Simulation summary

Calculations on interstitial H (Hᵢ) diffusion in hexagonal La₂O₃ in P3̄m1, No. 164 (q = +1) with r²SCAN yield a ΔEm for migration in the (0 0 1) plane of 0.45 eV and an upper bound on the 3D migration barrier of 0.63 eV. Calculations on interstitial W (Wᵢ) diffusion in GaP (q = 0) with HSE06 (remark: If the spin changes on the way, to 2 unpaired electrons, the barrier in r2SCAN in the smaller cell could be as low as 2.00 eV; If the spin changes on the way, to 4 unpaired electrons, the barrier in r2SCAN could be as low as 1.76 eV; If the spin changes on the way, to 4 unpaired electrons, the barrier in HSE06 could be as low as 1.84 eV) yield a 3D migration barrier of 2.35 eV. With r2SCAN+rVV10 on a learned potential's paths, we obtain for interstitial Zn (Znᵢ) diffusion in ordered ZnTe₀.₂₅Se₀.₇₅ in P4̄3m, No. 215 (ion charge: 2, path: the easiest) an activation barrier for hopping of 0.32 eV. With RPA+ on r2SCAN's orbitals, we obtain for N migration by the vacancy mechanism in Y3Al5O12 (garnet, on O's site, paired with a vacancy of O, charge +1) (remark: this method missed its lab check) a 3D migration barrier of 1.56 eV. With r²SCAN, we obtain for La migration by the interstitial mechanism in HfO2 in P21/c (monoclinic, charge +3) (remark: In r2SCAN a form with the displaced host atom further from the guest, or the host further rearranged, lies up to 0.1 eV below the lowest compact form) a [1 1 0] migration barrier of 2.03 eV and an upper bound on the 3D migration barrier of 2.79 eV. With RPA+ on r2SCAN's orbitals, we obtain for interstitial Cu (Cuᵢ) diffusion in θ-Al₂O₃ (q = +1) (remark: this method missed its lab check) a [0 1 0] migration barrier of 0.04 eV. Calculations on interstitial Hf (Hfᵢ) diffusion in TeZn (q = +1, unpaired electrons: 3) with RPA+ on r2SCAN's orbitals (remark: The search reached its limit of time before it had tried every likely hop, so a lower path is likelier than usual; If the spin changes on the way, to 1 unpaired electrons, the barrier in r2SCAN could be as low as 0.99 eV; this method missed its lab check) yield a 3D migration barrier of 1.70 eV. Calculations on interstitial Au (Auᵢ) diffusion in AsGa (q = +1) with r²SCAN yield a 3D migration barrier of 0.28 eV. Calculations on interstitial Na (Naᵢ) diffusion in β-Ga₂O₃ in C2/m, No. 12 (q = +1) with r²SCAN yield a [0 1 0] migration barrier of 0.38 eV, a diffusion barrier in the (2 0 1̄) plane (upper limit) of 1.51 eV and an upper bound on the 3D migration barrier of 1.67 eV. Calculations on migration of the O vacancy in cubic O₈Ti₃Zn₂ (ion charge: -2, path: the easiest) with HSE06 on a learned potential's paths yield an activation barrier for hopping of 0.84 eV. With HSE06, we obtain for the Si–vacancy pair moving on the Al sublattice in AlN (q = -2) (remark: this method missed its lab check) a ΔEm for migration in the (0 0 1) plane of 3.36 eV. With r²SCAN, we obtain for interstitial Zn (Znᵢ) diffusion in fluorite-type CaF₂ in Fm3̄m, No. 225 (q = 0) a 3D migration barrier of 1.07 eV.